DFT results

ZnN2F2 [C2/m, No. 12], at 0.5 GPa by r2SCANh -> theoretical Eg 6.67 eV